r²SCAN-L predicts that Ti3MoC4 [R-3m] has a density of states within about 0.2 eV of the Fermi level of 0.287 states/eV per atom.